First-principles data

Crystal, System, Theory, Remark, Result
CH3CHNHCH3 adsorbed on Ru(0001), -, rev-vdW-DF2, this method missed its lab check, "reaction energy to form it from the gases CH₄, NH₃ and H₂ 1.28 eV"
interstitial F in amorphous InGaZnO4 of low density (5.24 g/cm³), "at a site where it rests at charge -1 as a fluoride ion, with F bonded to Zn at 2.21 Å, In at 2.22 Å, In at 2.63 Å, Fermi level at the conduction band minimum, against ½F2", DD-PBE0, a learned potential made the glass; not checked against measurements; one site in one model, formation energy in charge state -1 -4.03 eV
"CHOH* on Cl-precovered Mo(110), 5.3 Cl nm⁻²", supercell area of 1.12 nm², RPBE//rev-vdW-DF2, the same calculation in rev-vdW-DF2 missed its lab check on clean surfaces, "reaction energy to form it from the gases CH₄, H₂O and H₂ 2.18 eV"
atomic O coadsorbed with 4.0 preadsorbed CHC per nm² on Rh(111), supercell area of 1.01 nm², rev-vdW-DF2, this method missed its lab check on clean surfaces; the surface itself rearranges, formation energy w.r.t. H₂O(g) + H₂(g) 0.49 eV; adsorption energy difference from the bare surface (positive if weaker) 0.28 eV